DFT results

With WC, we obtain for ordered Hf₀.₅Ti₀.₅Si₀.₅Ge₀.₅O₄ (space group I4̄m2) an enthalpy of formation of -2.89 eV/atom.
Calculations on a free-standing 2D crystal of ordered GaTe₀.₅Se₀.₅ (space group Cm) (1 ML) with PET-OMAD-S (machine-learned potential) (remark: doubtful: it includes the strain energy of another functional's geometry) yield an enthalpy of formation of -0.41 eV/atom.
Calculations on Sc2Ge2Se5 (space group P-3m1) with PET-MAD-S 1.6 (machine-learned potential) (remark: doubtful: it includes the strain energy of another functional's geometry) yield an enthalpy of formation of -1.11 eV/atom.
With PET-OMat-S (machine-learned potential), we obtain for Ta3Nb3As5P (space group Cm) an enthalpy of formation of -0.65 eV/atom.
Calculations on a free-standing 2D crystal of 3R-MoSSe (space group R3m) (1 ML) with r²SCAN (remark: doubtful: it includes the strain energy of another functional's geometry) yield an enthalpy of formation of -0.86 eV/atom.
With PET-OMat-S (machine-learned potential), we obtain for FeCo₂NiB₂ (space group Cm) an enthalpy of formation of -0.26 eV/atom.
With PBEsol, we obtain for ordered Hf₀.₅Zr₀.₅O₂ (space group I4₁/a) an enthalpy of formation of -3.53 eV/atom.
Calculations on ordered InSb₀.₂₅P₀.₇₅ (space group P4̄3m) with PBEsol+D3(BJ)-ATM yield an enthalpy of formation of -0.08 eV/atom.
With LDA, we obtain for SnGeTe2 (space group P4/mmm) (remark: doubtful: it includes the strain energy of another functional's geometry) an enthalpy of formation of -0.17 eV/atom.
Calculations on Ba₃Al₃SiGe₂ (space group R32) with r²SCAN yield an enthalpy of formation of -0.54 eV/atom.
With optB88-vdW, we obtain for a free-standing 2D crystal of ordered W₀.₅Mo₀.₅Te₂ (space group Pmn2₁) (1 ML) (remark: doubtful: it includes the strain energy of another functional's geometry) an enthalpy of formation of 0.02 eV/atom.
With WC, we obtain for rock-salt rubidium fluoride (space group Fm3̄m) (remark: doubtful: it includes the strain energy of another functional's geometry) an enthalpy of formation of -2.66 eV/atom. Experimentally, it has a formation enthalpy of -549 kJ/mol, or -2.85 eV/atom (298 K).